DFT results

Ba6Mg6In4GaGe (#189) by PET-MAD-S 1.6 (machine-learned potential) → formation energy -0.38 eV per atom
IrAl6Si2 (iridium aluminum silicide) (#189) by PET-OMat-S (machine-learned potential) → lowest optical phonon at the zone centre (negative if imaginary) 23.70 cm⁻¹